With PBEsol ΔSCF on r²SCAN geometries, we obtain for As on Si's site next to P on Si's site in 4H-SiC (space group P63mc) (4H polytype, charge 0, on the Si site with 4 C at 1.88 to 1.89 Å and the Si site with 4 C at 1.89 to 1.90 Å, atom: As with 4 C at 1.97 to 2.48 Å, part of the defect) (remark: such values missed their lab check) an As 3d binding energy minus that of arsenic substituting for silicon in charge state +1 of -1.93 eV.
With r²SCAN ΔSCF, we obtain for an Ir atom occupying a Ga lattice site (IrGa) in gallium arsenide (charge +2, atom: As with 1 Ir at 2.37 Å and 3 Ga at 2.52 Å, 2.4 Å from the defect) (remark: such values missed their lab check; one k-point can split like atoms by about 0.3 eV; less sure, as charge may have moved towards the hole) a ΔBE(As 3d) vs. defect-free bulk of 0.73 eV and a final-state contribution to the As 3d core-level shift relative to the perfect crystal of -0.23 eV.
Calculations on an As atom (bonded to 1 Ga at 2.48 Å, 1 As at 2.48 Å and 1 In at 2.63 Å; 1.4 Å from the defect's centre; 1.0 Å into the In0.5Ga0.5As from the interface) at an As dangling bond (backed by one As, one Ga and one In) with added F (charge -2; at the interface) in a stack of Al2O3 on the As-terminated In0.5Ga0.5As(001) surface with HSE06 ΔSCF (remark: atoms' shifts narrowly missed their lab check; one small model of the interface; the alloy is an ordered stand-in; the passivant doesn't stay bonded at the defect; the defect has rebonded away from its first site) yield a defect-induced shift in the As 3d binding energy of the same atom of -1.51 eV.
Calculations on an As atom (bonded to 1 Al at 2.43 Å and 3 Ga at 2.45 to 2.48 Å; 4.1 Å from the defect's centre; 4.9 Å into the Al0.25Ga0.75As from the interface) at Ga on As's site (charge -1; spin moment 1 μB; 4.9 Å into the Al0.25Ga0.75As from the interface) in a stack of pseudomorphic Al0.25Ga0.75As on GaAs(001) with r²SCAN ΔSCF on HSE06 geometries (remark: atoms' shifts narrowly missed their lab check; one small model of the interface; the alloy is an ordered stand-in; the mean of any spin-split line; not converged with the cell's size; includes this model's interface dipole) yield a ΔEB(As 3d) with respect to the mean EB inside the GaAs without the defect of -0.41 eV.